First-principles data

With DFT (r2SCAN), we obtain for the Co4Ni8Cu (100) surface [C2/m] (3.9 Å thick film) a workfunction of 4.3 eV. Calculations on a (0001)-oriented slab of MoRu2 (≈13 Å thick, Ru → Ni substitution at the outermost Ru sites) with HSE12s yield a workfunction of 3.9 eV. With DFT-PBEsol, we obtain for the (001) surface of IrCo2 [C2/m] (5.8 Å film) a workfunction of 5.4 eV. Calculations on the Ni6BSn2 (111) surface [Fm-3m] (13.0 Å thick film) with DFT-PBEsol yield a workfunction of 4.8 eV. Calculations on the (010) surface of HfTi2N2 [Immm] (6.1 Å film) with DFT-PBEsol yield a workfunction of 3.0 eV. Calculations on the (110) surface of RuPt5 [P4/mmm] (3.9 Å film) with hybrid DFT (HSE06) yield a workfunction of 5.7 eV. Calculations on the IrZn8 (100) surface [I4/mmm] (4.1 Å thick film) with DFT-PBEsol yield a workfunction of 4.1 eV. With HSE12, we obtain for a (110)-oriented slab of Ba2Zn (≈12 Å thick, Ba → Hf substitution at the outermost Ba sites) a workfunction of 3.5 eV. Calculations on the (11-20) surface of Co2Pd2Ni [R3m] (6.5 Å film) with hybrid DFT (HSE06) (remark: doubtful: the run may have ended in a false, metastable or unconverged electronic or spin state) yield a workfunction of 4.3 eV. Calculations on the WSi2C3 (100) surface [I-4m2] (7.8 Å thick film) with DFT (r2SCAN) yield a workfunction of 4.9 eV. With DFT (r2SCAN), we obtain for the (10-10) surface of MgZrSb2 [P-3m1] (3.5 Å film) a workfunction of 4.4 eV. With BEEF-vdW, we obtain for the Ni7Cu2 (10-10) surface [P-62m] (11.7 Å thick film) a workfunction of 5.1 eV. With HSEsol, we obtain for the (110) surface of MgIr4 [I4/m] (17.2 Å film) a workfunction of 5.3 eV. With DFT (r2SCAN), we obtain for the MgY4Zn2Al (10-10) surface [R-3m] (7.3 Å thick film) a workfunction of 3.3 eV. Calculations on the ScTi3 (001) surface [Cmcm] (4.7 Å thick film) with DFT (r2SCAN) yield a workfunction of 3.8 eV. Calculations on the YCu4Zn2 (101) surface [I4/mmm] (7.8 Å thick film) with DFT-PBEsol yield a workfunction of 4.7 eV. With hybrid DFT (HSE06), we obtain for a (001)-oriented slab of V2W5 (~14 Å slab cut parallel to the {310} planes of the cubic parent structure) a workfunction of 3.9 eV. Calculations on the LuPb2 (110) surface [I4/mmm] (10.9 Å thick film) with hybrid DFT (HSE06) yield a workfunction of 3.9 eV. Calculations on the La2AgCu (110) surface [P4/mmm] (13.1 Å thick film) with r2SCAN+SOC yield a workfunction of 2.8 eV. Calculations on the (110) surface of LaPd2GeSb [P4/nmm] (6.7 Å film) with mBEEF yield a workfunction of 4.1 eV. Calculations on a sheet of Hf2NbTe6 [C2/m] (1 layer) with DFT (r2SCAN) yield a workfunction of 4.7 eV. With SG4, we obtain for a (100)-oriented slab of Sc5SiSe4 (~9 Å slab cut parallel to {310} of the cubic parent structure, with Te occupying the outermost Se sites) a workfunction of 3.4 eV. With HSEsol, we obtain for the (010) surface of Sn5HgSe6 [C2/m] (18.8 Å film) (remark: doubtful: this k-mesh is coarse for a metal) a workfunction of 4.6 eV. With DFT-PBEsol, we obtain for the (100) surface of BaNi2Ga2 [I4/mmm] (8.3 Å film) a workfunction of 3.3 eV.